Simulation summary

O-substituted monolayer MoS<sub>2</sub> with 0.7 S atoms per nm² replaced (1.40 nm² cell) was studied in r2SCAN+rVV10 (remark: from a provisional projection), where its ⟨ICOHP⟩ of intact Mo–S back bonds, before modification, surface Mo sites taking up 1 added O equals -3.46 eV and its average Mo-S back-bond ICOHP after surface modification (unbroken bonds, surface Mo with 1 added O) equals -3.48 eV.